Simulation summary

Calculations on a (100)-oriented Ag2Al surface in C2/c (14.2 Å thick film) with BEEF-vdW yield a work function of 4.40 eV.